Relaxed structures from a DFT study of the reaction Ga(CH3)3(g) → Ga(CH3)2* + CH3* (dissociative adsorption; Ga(CH3)2 goes to the As atom and CH3 to the Ga atom) at two bonded surface atoms (bare Ga and bare As) on clean In0.5Ga0.5As(110)

They can include metastable forms and reference structures, such as a clean host or a free molecule. Learned potentials proposed many of the starting structures, and made any amorphous part.

A slab (As30C3Ga16H21In15), relaxed in r2SCAN+rVV10 with the first 24 atoms held:
85
Lattice="12.4419 0 0 0 11.7303 0 0 0 27.5" pbc="T T F"
H 4.147 1.01 6
H 0 6.875 6
H 4.147 6.875 6
H 0 0.906 6.147
H 8.295 0.906 6.147
H 8.295 6.772 6.147
H 2.074 3.516 6.18
H 6.221 3.516 6.18
H 10.368 3.516 6.18
H 2.074 9.381 6.18
H 6.221 9.381 6.18
H 10.368 9.381 6.18
Ga 0 0 7.429
In 4.147 0 7.429
Ga 8.295 0 7.429
As 2.074 4.399 7.429
As 6.221 4.399 7.429
As 10.368 4.399 7.429
In 0 5.865 7.429
In 4.147 5.865 7.429
Ga 8.295 5.865 7.429
As 2.074 10.264 7.429
As 6.221 10.264 7.429
As 10.368 10.264 7.429
Ga 10.415 2.821 9.395
Ga 2.001 2.874 9.405
Ga 2.035 8.778 9.447
As 8.413 1.312 9.502
As 0.013 1.38 9.467
As 4.008 1.464 9.539
In 6.249 2.799 9.501
As 8.305 7.136 9.462
As 4.027 7.351 9.546
In 6.241 8.705 9.519
In 10.38 8.72 9.524
As 0.103 7.269 9.593
As 10.51 4.234 11.455
As 1.971 4.266 11.466
Ga 0.022 5.744 11.491
As 1.964 10.112 11.529
Ga 0.022 11.67 11.491
In 8.341 5.695 11.604
In 4.11 5.786 11.615
As 10.378 10.353 11.577
In 4.129 11.613 11.592
Ga 8.322 11.701 11.564
As 6.207 4.201 11.708
As 6.357 10.198 11.661
As 0.065 7.227 13.467
As 0.049 1.226 13.605
As 8.2 1.368 13.611
As 8.239 7.355 13.645
Ga 2.024 8.729 13.621
As 4.245 1.371 13.711
In 2.115 2.845 13.701
In 10.403 2.811 13.716
As 4.17 7.436 13.695
Ga 6.259 8.825 13.745
In 10.412 8.823 13.732
Ga 6.193 2.825 13.756
Ga 4.249 5.524 15.171
Ga 12.417 11.15 15.216
Ga 8.309 11.253 15.209
In 8.278 5.384 15.318
In 12.413 5.452 15.341
In 4.129 11.231 15.543
As 1.902 9.813 15.805
As 6.082 4.12 15.871
As 2.257 4.363 15.892
As 6.398 9.936 15.937
As 10.351 10.18 16.014
As 10.374 4.058 16.079
H 2.762 1.042 16.634
H 4.46 1.661 17.001
C 3.503 1.31 17.39
H 0.181 1.994 17.58
Ga 2.514 2.947 18.129
H 3.595 0.557 18.173
C 0.626 2.479 18.454
H 0.017 3.354 18.692
H 4.556 4.362 18.789
C 3.582 4.167 19.239
H 0.554 1.783 19.294
H 3.067 5.118 19.386
H 3.749 3.72 20.223

A slab (As30C3Ga16H21In15), relaxed in r2SCAN+rVV10 with the first 24 atoms held:
85
Lattice="12.4419 0 0 0 11.7303 0 0 0 27.5" pbc="T T F"
H 4.147 1.01 6
H 0 6.875 6
H 4.147 6.875 6
H 0 0.906 6.147
H 8.295 0.906 6.147
H 8.295 6.772 6.147
H 2.074 3.516 6.18
H 6.221 3.516 6.18
H 10.368 3.516 6.18
H 2.074 9.381 6.18
H 6.221 9.381 6.18
H 10.368 9.381 6.18
Ga 0 0 7.429
In 4.147 0 7.429
Ga 8.295 0 7.429
As 2.074 4.399 7.429
As 6.221 4.399 7.429
As 10.368 4.399 7.429
In 0 5.865 7.429
In 4.147 5.865 7.429
Ga 8.295 5.865 7.429
As 2.074 10.264 7.429
As 6.221 10.264 7.429
As 10.368 10.264 7.429
Ga 10.416 2.825 9.396
Ga 2 2.875 9.404
Ga 2.037 8.777 9.448
As 8.415 1.312 9.501
As 0.012 1.381 9.46
As 4.012 1.466 9.545
In 6.254 2.803 9.506
As 8.298 7.136 9.462
As 4.025 7.346 9.549
In 6.234 8.704 9.516
In 10.377 8.712 9.517
As 0.104 7.269 9.596
As 10.516 4.246 11.448
As 1.97 4.276 11.455
Ga 0.028 5.761 11.508
As 1.968 10.113 11.531
Ga 0.015 11.655 11.466
In 8.345 5.697 11.606
In 4.111 5.79 11.625
As 10.375 10.338 11.572
In 4.13 11.622 11.606
Ga 8.32 11.69 11.557
As 6.208 4.205 11.713
As 6.351 10.189 11.663
As 0.083 7.205 13.508
As 0.015 1.232 13.555
As 8.201 1.371 13.588
Ga 2.024 8.72 13.622
As 4.227 1.432 13.727
In 10.39 2.836 13.71
In 2.051 2.859 13.685
As 8.265 7.336 13.662
As 4.164 7.41 13.722
Ga 6.27 8.775 13.726
In 10.435 8.812 13.731
Ga 6.215 2.842 13.771
Ga 4.21 5.466 15.191
Ga 12.402 11.192 15.183
Ga 8.315 11.26 15.177
In 8.313 5.363 15.348
In 4.16 11.129 15.322
In 0.058 5.506 15.481
As 1.902 9.885 15.803
As 6.102 4.117 15.884
As 6.409 9.926 15.91
As 2.301 4.189 15.957
As 10.355 10.2 16.001
As 10.423 4.042 16.058
H 12.232 7.734 16.727
H 3.413 7.452 17.034
C 12.38 7.07 17.584
H 11.425 6.629 17.876
Ga 1.591 5.923 18.036
C 3.288 6.916 17.978
H 4.136 6.246 18.138
H 0.216 7.783 18.375
H 3.309 7.671 18.77
H 0.277 3.94 18.977
C 1.103 4.55 19.343
H 1.948 3.898 19.565
H 0.783 5.027 20.274

A slab (As30C3Ga16H21In15), relaxed in r2SCAN+rVV10 with the first 24 atoms held:
85
Lattice="12.4419 0 0 0 11.7303 0 0 0 27.5" pbc="T T F"
H 4.147 1.01 6
H 0 6.875 6
H 4.147 6.875 6
H 0 0.906 6.147
H 8.295 0.906 6.147
H 8.295 6.772 6.147
H 2.074 3.516 6.18
H 6.221 3.516 6.18
H 10.368 3.516 6.18
H 2.074 9.381 6.18
H 6.221 9.381 6.18
H 10.368 9.381 6.18
Ga 0 0 7.429
In 4.147 0 7.429
Ga 8.295 0 7.429
As 2.074 4.399 7.429
As 6.221 4.399 7.429
As 10.368 4.399 7.429
In 0 5.865 7.429
In 4.147 5.865 7.429
Ga 8.295 5.865 7.429
As 2.074 10.264 7.429
As 6.221 10.264 7.429
As 10.368 10.264 7.429
Ga 10.417 2.823 9.396
Ga 2.001 2.869 9.393
As 8.413 1.313 9.5
As 0.012 1.377 9.464
As 4.011 1.461 9.549
In 6.25 2.803 9.506
As 8.295 7.134 9.464
In 6.226 8.701 9.513
In 10.372 8.712 9.517
Ga 2.048 8.776 9.45
As 0.104 7.277 9.593
As 4.025 7.336 9.555
As 1.983 4.301 11.419
As 10.514 4.25 11.451
Ga 0.025 5.765 11.501
As 1.967 10.1 11.546
Ga 0.017 11.65 11.472
In 8.337 5.697 11.611
As 10.372 10.341 11.57
In 4.129 11.61 11.607
Ga 8.318 11.693 11.555
As 6.204 4.203 11.711
In 4.127 5.809 11.661
As 6.354 10.189 11.658
As 0.088 7.232 13.502
As 0.038 1.239 13.556
As 8.177 1.376 13.584
In 2.098 2.861 13.601
Ga 2.092 8.706 13.646
As 4.245 1.411 13.736
In 10.38 2.806 13.691
As 8.245 7.343 13.66
Ga 6.227 8.771 13.713
In 10.416 8.815 13.728
Ga 6.2 2.884 13.791
As 4.178 7.356 13.759
Ga 12.412 11.191 15.182
Ga 8.323 11.267 15.169
In 8.233 5.373 15.345
In 12.341 5.412 15.332
In 4.164 11.115 15.355
As 2.262 4.429 15.753
Ga 4.375 5.854 15.758
As 1.898 9.873 15.826
As 6.085 4.094 15.905
As 6.428 9.93 15.899
As 10.361 10.201 15.994
As 10.328 4.027 16.073
H 12.148 1.782 16.814
H 4.664 1.738 17.117
Ga 2.181 2.458 17.142
C 4.275 6.883 17.439
H 3.413 7.552 17.427
C 0.44 1.704 17.619
H 5.18 7.482 17.557
C 3.845 1.695 17.837
H 0.548 0.663 17.935
H 3.683 0.672 18.187
H 4.192 6.2 18.286
H 0.028 2.271 18.46
H 4.17 2.29 18.695

A slab (As30C3Ga16H21In15), relaxed in r2SCAN+rVV10 with the first 24 atoms held:
85
Lattice="12.4419 0 0 0 11.7303 0 0 0 27.5" pbc="T T F"
H 4.147 1.01 6
H 0 6.875 6
H 4.147 6.875 6
H 0 0.906 6.147
H 8.295 0.906 6.147
H 8.295 6.772 6.147
H 2.074 3.516 6.18
H 6.221 3.516 6.18
H 10.368 3.516 6.18
H 2.074 9.381 6.18
H 6.221 9.381 6.18
H 10.368 9.381 6.18
Ga 0 0 7.429
In 4.147 0 7.429
Ga 8.295 0 7.429
As 2.074 4.399 7.429
As 6.221 4.399 7.429
As 10.368 4.399 7.429
In 0 5.865 7.429
In 4.147 5.865 7.429
Ga 8.295 5.865 7.429
As 2.074 10.264 7.429
As 6.221 10.264 7.429
As 10.368 10.264 7.429
Ga 10.414 2.822 9.395
Ga 2 2.875 9.405
Ga 2.035 8.778 9.447
As 8.413 1.312 9.502
As 0.012 1.381 9.467
As 4.008 1.464 9.539
In 6.249 2.798 9.501
As 8.304 7.136 9.462
As 4.027 7.351 9.546
In 6.241 8.706 9.52
In 10.38 8.72 9.524
As 0.103 7.269 9.593
As 10.51 4.235 11.455
As 1.97 4.265 11.467
Ga 0.023 5.744 11.491
As 1.964 10.112 11.529
Ga 0.022 11.67 11.491
In 8.341 5.696 11.605
In 4.109 5.787 11.615
As 10.378 10.354 11.576
In 4.129 11.612 11.591
Ga 8.322 11.701 11.565
As 6.207 4.201 11.707
As 6.357 10.199 11.661
As 0.065 7.228 13.467
As 0.049 1.225 13.606
As 8.2 1.369 13.611
As 8.239 7.355 13.645
Ga 2.025 8.729 13.622
As 4.245 1.372 13.709
In 2.115 2.843 13.7
In 10.403 2.812 13.716
As 4.17 7.437 13.695
Ga 6.258 8.826 13.746
In 10.412 8.822 13.73
Ga 6.193 2.826 13.754
Ga 4.249 5.524 15.171
Ga 12.416 11.148 15.215
Ga 8.309 11.252 15.208
In 8.28 5.383 15.319
In 12.414 5.453 15.341
In 4.129 11.236 15.544
As 1.903 9.814 15.805
As 6.083 4.12 15.869
As 2.257 4.363 15.891
As 6.397 9.938 15.937
As 10.35 10.177 16.011
As 10.377 4.058 16.08
H 2.754 1.033 16.657
H 4.451 1.68 16.964
C 3.513 1.32 17.388
H 0.199 1.978 17.649
Ga 2.533 2.963 18.133
H 3.64 0.578 18.176
C 0.649 2.508 18.493
H 0.039 3.391 18.694
H 4.585 4.382 18.759
C 3.617 4.187 19.223
H 0.588 1.854 19.368
H 3.104 5.138 19.373
H 3.797 3.744 20.205

A slab (As30C3Ga16H21In15), relaxed in r2SCAN+rVV10 with the first 24 atoms held:
85
Lattice="12.4419 0 0 0 11.7303 0 0 0 27.5" pbc="T T F"
H 4.147 1.01 6
H 0 6.875 6
H 4.147 6.875 6
H 0 0.906 6.147
H 8.295 0.906 6.147
H 8.295 6.772 6.147
H 2.074 3.516 6.18
H 6.221 3.516 6.18
H 10.368 3.516 6.18
H 2.074 9.381 6.18
H 6.221 9.381 6.18
H 10.368 9.381 6.18
Ga 0 0 7.429
In 4.147 0 7.429
Ga 8.295 0 7.429
As 2.074 4.399 7.429
As 6.221 4.399 7.429
As 10.368 4.399 7.429
In 0 5.865 7.429
In 4.147 5.865 7.429
Ga 8.295 5.865 7.429
As 2.074 10.264 7.429
As 6.221 10.264 7.429
As 10.368 10.264 7.429
Ga 10.418 2.82 9.393
Ga 1.999 2.872 9.401
Ga 2.039 8.779 9.449
As 8.414 1.311 9.505
As 0.013 1.377 9.459
As 4.011 1.465 9.546
In 6.253 2.8 9.505
As 8.297 7.135 9.462
As 4.029 7.349 9.547
In 6.238 8.71 9.52
In 10.372 8.718 9.526
As 0.102 7.276 9.59
As 10.516 4.242 11.449
As 1.973 4.28 11.449
Ga 0.024 5.761 11.492
As 1.963 10.11 11.531
Ga 0.012 11.66 11.469
In 8.347 5.696 11.605
In 4.12 5.783 11.614
As 10.371 10.345 11.583
In 4.122 11.616 11.605
Ga 8.32 11.697 11.569
As 6.214 4.196 11.719
As 6.349 10.196 11.667
As 0.035 1.209 13.55
As 0.066 7.25 13.475
As 8.203 1.368 13.616
As 8.272 7.361 13.641
Ga 2.036 8.735 13.635
As 4.226 1.39 13.737
In 2.072 2.848 13.666
In 10.41 2.811 13.701
As 4.168 7.411 13.705
Ga 6.272 8.79 13.733
Ga 6.196 2.822 13.771
In 10.429 8.87 13.778
Ga 4.241 5.494 15.186
Ga 8.339 11.261 15.223
In 8.261 5.394 15.314
In 12.401 5.461 15.331
In 4.162 11.143 15.441
Ga 0.013 11.324 15.377
As 1.913 9.833 15.806
As 6.083 4.111 15.893
As 2.227 4.335 15.883
As 6.429 9.917 15.919
As 10.363 4.068 16.064
As 10.378 10.223 16.051
H 1.243 1.097 16.227
H 4.217 1.643 16.768
H 12.178 1.879 16.9
C 0.675 1.374 17.121
H 0.561 0.543 17.819
C 3.799 1.532 17.775
Ga 2.12 2.602 17.886
H 3.528 0.486 17.969
H 4.587 1.813 18.475
H 0.716 4.303 19.196
C 1.644 3.764 19.394
H 2.433 4.491 19.593
H 1.501 3.163 20.295

A slab (As30C3Ga16H21In15), relaxed in r2SCAN+rVV10 with the first 24 atoms held:
85
Lattice="12.4419 0 0 0 11.7303 0 0 0 27.5" pbc="T T F"
H 4.147 1.01 6
H 0 6.875 6
H 4.147 6.875 6
H 0 0.906 6.147
H 8.295 0.906 6.147
H 8.295 6.772 6.147
H 2.074 3.516 6.18
H 6.221 3.516 6.18
H 10.368 3.516 6.18
H 2.074 9.381 6.18
H 6.221 9.381 6.18
H 10.368 9.381 6.18
Ga 0 0 7.429
In 4.147 0 7.429
Ga 8.295 0 7.429
As 2.074 4.399 7.429
As 6.221 4.399 7.429
As 10.368 4.399 7.429
In 0 5.865 7.429
In 4.147 5.865 7.429
Ga 8.295 5.865 7.429
As 2.074 10.264 7.429
As 6.221 10.264 7.429
As 10.368 10.264 7.429
Ga 10.415 2.821 9.395
Ga 1.999 2.875 9.405
Ga 2.035 8.779 9.448
As 8.413 1.312 9.503
As 0.012 1.379 9.467
As 4.008 1.467 9.537
In 6.25 2.799 9.502
As 8.305 7.136 9.461
As 4.027 7.35 9.547
In 6.241 8.705 9.519
In 10.38 8.721 9.525
As 0.102 7.269 9.593
As 10.512 4.233 11.456
As 1.971 4.267 11.466
Ga 0.023 5.746 11.492
As 1.963 10.112 11.53
Ga 0.02 11.67 11.491
In 8.344 5.693 11.601
In 4.111 5.786 11.617
As 10.377 10.353 11.579
In 4.127 11.613 11.586
Ga 8.32 11.699 11.565
As 6.208 4.202 11.71
As 6.353 10.197 11.661
As 0.064 7.232 13.468
As 0.048 1.227 13.603
As 8.199 1.368 13.611
As 8.242 7.358 13.636
Ga 2.023 8.733 13.628
As 4.246 1.369 13.705
In 2.114 2.844 13.699
In 10.401 2.812 13.719
As 4.164 7.43 13.702
Ga 6.259 8.817 13.74
In 10.413 8.829 13.739
Ga 6.19 2.825 13.756
Ga 4.239 5.515 15.18
Ga 12.427 11.17 15.237
Ga 8.32 11.253 15.208
In 8.264 5.393 15.312
In 12.4 5.452 15.335
In 4.157 11.216 15.526
As 1.913 9.823 15.808
As 6.077 4.12 15.875
As 2.239 4.356 15.896
As 6.417 9.924 15.933
As 10.36 10.187 16.019
As 10.357 4.068 16.077
H 2.859 1.01 16.566
H 0.195 1.807 16.91
H 4.485 1.726 17.043
C 3.534 1.308 17.372
C 0.467 2.005 17.954
Ga 2.284 2.786 18.039
H 3.628 0.545 18.145
H 12.126 2.635 18.378
H 0.466 1.049 18.488
H 3.95 4.389 19.152
C 2.966 4 19.42
H 2.289 4.841 19.573
H 3.061 3.465 20.369
